Q: What does revTPSS give for the (10-10) surface of KBiTe2 (space group R-3m) (7.8 Å film)?
A: The work function is 4.14 eV.

Q: What does DFT-r2SCAN give for a Si-for-Ga substitution (Si_Ga) in orthorhombic Sn4GaMg3 (space group Pmmm) (1/4 substitution)?
A: The change in volume per atom is -0.561 %.

Q: What does DFT-PBEsol give for Heusler AlRh2Mn(110) (t_film = 8.4 Å)?
A: The surface energy is 2.32 J/m².

Q: What does DFT-PBEsol give for the (110) surface of Ni (space group Fm-3m) (12.2 Å film)?
A: The mean distance to the nearest neighbour is 2.398 Å, the distance between the film's outermost nuclei is 10.83 Å and the shortest distance between two atoms is 2.362 Å.

Task: estimate the DFT-PBEsol result for CaCuBi (space group P63mc).
Answer: lowest optical phonon at the zone centre (negative if imaginary) 70.87 cm⁻¹

Q: What does DFT-PBEsol give for an isolated sheet of In4S5Br (near configuration) (remark: doubtful: the reference from which the result counts may be unsound)?
A: The interaction energy of the pair (negative for attraction) is -0.182 eV.

Task: estimate the SevenNet-l3i5 (machine-learned potential) result for Co substituting for Ge in orthorhombic MgGeN2 (space group Pna21) (1 in 8).
Answer: substitution energy 3.21 eV

Task: estimate the DFT-PBEsol result for orthorhombic NbGaO4(110) (space group Pnc2) (t_film = 8.5 Å).
Answer: ionization potential 8.22 eV

Task: estimate the SOGGA result for tetragonal Al3PtFe2 (space group P4/mmm).
Answer: theoretical band gap 0.00 eV

Q: What does DFT-PBEsol give for cubic HfS2(001) (space group Fd-3m) (t_film = 7.7 Å)?
A: The electron affinity is 5.11 eV.

Task: estimate the DFT-r2SCAN result for a neutral Si vacancy (site 5 of 5) in Si4C (space group Imm2) (30-atom cell).
Answer: mean outward shift of the defect site's first shell of neighbours -0.179 Å and largest shift of a host atom 0.453 Å

Q: What does vdW-DF3-opt2 give for tetragonal Ni2La3N3P2(100) (space group I4/mmm) (t_film = 3.8 Å)?
A: The density of states within about 0.2 eV of the Fermi level is 0.558 states/eV per atom.

Q: What does Hartree-Fock give for a Bi-for-Ru substitution (Bi_Ru) in hexagonal perovskite Ru2CaBa3O9 (1/4 substitution) (remark: not the ground state)?
A: The net spin moment of the cell is 9 μB and the largest spin moment on one atom is 2.259 μB.

Task: estimate the MACE-MPA-0 (machine-learned potential) result for a neutral I vacancy (V_I) (site 2 of 2) in monoclinic Sr4GeSeI2 (space group P2/m) (pure-element reservoirs, 32-atom supercell).
Answer: formation energy 3.53 eV

Q: What does BEEF-vdW give for monoclinic Ag3Pt(010) (space group C2/m) (t_film = 7.1 Å) (remark: doubtful: it includes the strain energy of another functional's geometry)?
A: The surface energy is 1.03 J/m².

Q: What does mBJ give for a neutral Sc-on-Sb antisite in ScSbO4 (space group I41md) (24-atom cell)?
A: The net spin moment of the cell is 2 μB and the largest spin moment on one atom is 0.763 μB.

Task: estimate the optPBE-vdW result for neutral Ge on the Al site (Ge_Al) in hexagonal Al3PtY3Ge2 (space group P-62m) (periodic cell with 27 atoms).
Answer: density of states within about 0.4 eV of the Fermi level 0.404 states/eV per atom

Q: What does DFT-PBEsol give for an Au-for-Al substitution (Au_Al) (site 1 of 2) in D022 Al3Ta (1/27 substitution)?
A: The density of states within about 0.4 eV of the Fermi level is 0.249 states/eV per atom.

Q: What does rVV10 give for a neutral In vacancy (V_In) (site 2 of 8) in trigonal In8Se7S (space group P3m1) (periodic cell with 48 atoms) (remark: doubtful)?
A: The net spin moment of the cell is 0.333 μB and the largest spin moment on one atom is 0.024 μB.

Q: What does DFT-HSE06 give for a Co-for-Pt substitution (Co_Pt) in trigonal PtHfGe (space group P31m) (1/9 substitution) (remark: doubtful: the cells may differ in a second way, such as a distortion that only some of them made, so their differences needn't come from the stated change)?
A: The density of states within about 0.4 eV of the Fermi level is 0.281 states/eV per atom.

Task: estimate the TM result for monoclinic Au3SrBa2O6 (space group C2/m).
Answer: density of states within about 0.4 eV of the Fermi level 1.108 states/eV per atom and energy of mixing from BaAuO2 and SrAuO2 in the R-3m structure 0.915 meV/atom

Task: estimate the r2SCAN+SOC result for neutral N in an interstitial position (N_i) in cubic In7Te (space group Fm-3m) (32-atom simulation cell, Te-rich chemical potentials) (remark: doubtful: it includes the strain energy of another functional's geometry).
Answer: formation energy 1.26 eV

Q: What does DFT-HSE06 give for the (111) surface of Pd2Si (space group Fm-3m) (13.1 Å film) (remark: doubtful: it includes the strain energy of another functional's geometry)?
A: The surface energy is 0.83 J/m².

Task: estimate the r2SCAN+rVV10 result for a neutral Ag vacancy (V_Ag) in trigonal AgNi2Te3 (space group P-3m1) (periodic cell with 36 atoms).
Answer: density of states within about 0.4 eV of the Fermi level 0.356 states/eV per atom

Task: estimate the rev-vdW-DF2 result for trigonal HfP2O6ClF (space group P3m1) (remark: doubtful).
Answer: hole mass (harmonic mean over directions) 2.709 m_e

Task: estimate the HSE12 result for tetragonal Zn4IrY5(110) (space group P4/mmm) (t_film = 7.4 Å).
Answer: theoretical band gap 0.00 eV

Task: estimate the PBEsol+DMFT result for cubic IrFeV6 (space group Pm-3).
Answer: largest lasting moment of a d shell in the paramagnet 0.224 μB, largest instantaneous moment of a d shell 1.862 μB and mass enhancement of the quasiparticles 1.271

Q: What does DFT (LDA) give for an Al-for-Mo substitution (Al_Mo) in monoclinic MoAs2 (space group C2/m) (1/12 substitution) (remark: doubtful: it includes the strain energy of another functional's geometry)?
A: The substitution energy is 1.36 eV.

Task: estimate the DFT-PBEsol result for the (100) surface of Ac4CoCl5 (space group Immm) (6.0 Å film).
Answer: theoretical band gap 0.00 eV

Task: estimate the rSCAN result for orthorhombic HfK2HF5 (space group Amm2).
Answer: mean electron effective mass 1.51 electron masses

Task: estimate the HISS+SOC result for triclinic Pb2Mg2Se3Te(010) (space group P1) (t_film = 10.4 Å) (remark: doubtful: the cell's symmetry or starting geometry may have kept it from a lower structure).
Answer: ionization potential 5.34 eV

Task: estimate the r2SCAN+rVV10 result for Bi substituting for Co in La2CoPtO6 (space group P21/c) (1 in 4).
Answer: net spin moment of the cell 8 μB and largest spin moment on one atom 2.561 μB